Calculated properties

Within r²SCAN, the (010) face of La2C2O (space group #15) (8.6 Å thick layer) is found to have an E_vac − E_VBM of 2.04 eV.
RhPt2Pd8 (space group #12) was studied in HSE06 (remark: doubtful: it includes the strain energy of another functional's geometry), where its formation energy per atom equals 0.02 eV per atom.
Cu2InAlS2Se2 (space group #5) was studied in PBEsol, where its theoretical largest gap near EF equals 0.503 eV and its theoretical E_LUMO − E_HOMO equals 0.503 eV.
Within HSE06, a neutral Ir vacancy defect (Vac_Ir) in YTiIr2Al (space group #119) (25 atoms per supercell) is found to have a DOS near EF (about ±0.4 eV) of 0.570 states/eV per atom.
Within WC, the (100) face of RbLi2F3 (space group #139) (5.8 Å thick layer) is found to have a theoretical electronic band gap of 6.27 eV.
Within r2SCAN+rVV10, Y5Ru4Ni (space group #123) is found to have a volume of 19.2 Å^3/atom.
Within BEEF-vdW, the (110) face of FeB-type ZrGe (5.1 Å thick layer) is found to have a DOS near EF (about ±0.2 eV) of 0.700 states/eV per atom.
L12 NbRu3 was studied in HSEsol, where its DOS near EF (about ±0.4 eV) equals 0.823 states/eV per atom.